Simulation summary

the aqueous cleavage of the P-O bond of [PH(O)2-OCH2CH3]⁻ by acid hydrolysis with H3O⁺ (3 further explicit waters, etchant at 1 mol/L, direct path with no adduct) was studied in ωB97M-V/SMD//B3LYP-D4 (remark: this method missed its lab check), where its Gibbs energy barrier at 25 °C (largest rise from the reactants or any minimum reached first) equals 103.2 kJ/mol, its log10 of the Eyring rate per bond in s⁻¹ (25 °C, 1 mol/L of etchant) equals -5.3 and its log10 of the second-order Eyring rate constant per bond in L mol⁻¹ s⁻¹ (25 °C, dilute limit) equals -5.3.